Computed values

## 9R Li in R-3m
GGA-PBEsol results
remark: not checked against measurements
a-axis Drude plasma energy squared: 41.6 eV²
(ħω_p,c)²: 43.9 eV²

## ε1-Cu3Ge in Pmmn, with the a axis shorter than b
RPBE results
remark: not checked against measurements
a-axis Drude plasma energy squared: 52.2 eV²
bb component of the squared intraband plasma frequency, (ħω_p,bb)²: 42.7 eV²
(ħω_p,c)²: 35.1 eV²

## L12 TiRh₃
r2SCAN meta-GGA results
remark: not checked against measurements
(ħω_p)²: 38.3 eV²

## ScRh₃ in Pm3̄m
RPBE results
remark: not checked against measurements
(ħω_p)²: 31.4 eV²

## Li2AgIn in F-43m
r2SCAN+SOC results
remark: not checked against measurements
(ħω_p)²: 55.9 eV²

## D022 TaPd3 in I4/mmm
RPBE results
remark: not checked against measurements
a-axis Drude plasma energy squared: 20.9 eV²
(ħω_p,c)²: 14.5 eV²

## tungsten in Im3̄m
GGA-PBEsol results
remark: not checked against measurements
(ħω_p)²: 60.7 eV²

## delta-Pd₂Al₃
RPBE results
remark: not checked against measurements
a-axis Drude plasma energy squared: 37.3 eV²
(ħω_p,c)²: 24.7 eV²

## C54-titanium disilicide, a < b < c
RPBE results
remark: not checked against measurements
a-axis Drude plasma energy squared: 26.9 eV²
bb component of the squared intraband plasma frequency, (ħω_p,bb)²: 26.5 eV²
(ħω_p,c)²: 23.1 eV²

## Pd₃In in Pm3̄m
RPBE results
remark: not checked against measurements
(ħω_p)²: 24.8 eV²